DFT results

[hybrid DFT (HSE06)] ordered Ga1.5Al0.5NAs in Pm, neutral aluminum vacancy (VAl), 32-atom host supercell, chemical potentials taken from the elemental phases (remark: doubtful: it includes the strain energy of another functional's geometry): E_form = 1.61 eV
[DFT (r2SCAN)] covellite CuS in P63/mmc: a-axis length = 3.771 angstrom, unit-cell parameter c = 16.33 angstrom; vs experiment: a = 3.792, c = 16.34 Å (covellite)
[SG4] Ru2NiB2 (ruthenium nickel boride) in P4/mbm, neutral boron vacancy (VB), periodic cell with 40 atoms: D(E) averaged from about 0.4 eV below to about 0.4 eV above EF = 0.655 states/eV per atom
[DFT-PBEsol] intermetallic Cu3Sn, thin film exposing the (001) face, thickness ≈ 10 Å, Al substituted for the outermost Sn: average nearest-neighbor distance ⟨dNN⟩ = 2.531 angstrom, thickness d from the bottommost to the topmost atom = 7.421 angstrom, nearest-neighbour distance from a substitution site to the rest of the slab = 2.508 angstrom